Computed values

The reaction Ti-O + H2O → Ti-OH + H-O of one molecule with one Ti-O bond in a-TiSi2O6 (reaction at Ti in 5-fold O coordination, cleaving a representative 1.8 Å bond to O that links 1 Si and 1 Ti at an angle of 123°) was studied in r²SCAN+rVV10 (remark: not checked against measurements; a learned potential made the glass; other bonds change too; the search is unsure in glasses with a metal), where its ΔE(free molecule + empty glass → pre-reaction complex) equals -0.72 eV. Within transition-state theory on rev-vdW-DF2//r²SCAN+rVV10, the reaction [C5H14NSi]* + Hf(OtBu)4 → OtBu* + [C5H14NSi]Hf(OtBu)3* (Hf(OtBu)4 = tetrakis(tert-butoxo)hafnium) at a full inhibitor layer of (dimethylamino)trimethylsilane (bound by SiMe3(NMe2) → SiC5H14N* + ½ H2; 1.9 per nm²), less one molecule per cell, on clean (0001) facet of Ru (in-plane cell area 1.57 nm², pressure of the gas 10 Pa) (remark: not checked against measurements; from a constrained structure, not a true saddle; the final products' energy is unknown; with estimated vibrations) is found to have a log10 of the net rate per site in s⁻¹ at 150 °C, for this reaction in the absence of competing ones of -27.5, a log10 of the net rate per site in s⁻¹ at 250 °C, for this reaction in the absence of competing ones of -23.3 and a log10 of the net rate per site in s⁻¹ at 350 °C, for this reaction in the absence of competing ones of -20.4.